Formula, Symmetry, Case, Theory, Remark, Result
IrB3(11-20), P-6m2, 5.8 Å film, LDA, doubtful, density of states within about 0.2 eV of the Fermi level 0.398 states/eV per atom
Hf5ZrZn2P2, Cm, -, PBEsol, -, volume 18.6 Å³ per atom
Rh5W3, Amm2, "neutral Rh on the W site (Rh_W) (site 3 of 3), 32-atom cell, Rh-rich", r²SCAN+SOC, doubtful: it includes the strain energy of another functional's geometry, formation energy -0.55 eV
Mo2Ti3WC6, C2/m, -, PBEsol, -, formation energy -0.54 eV per atom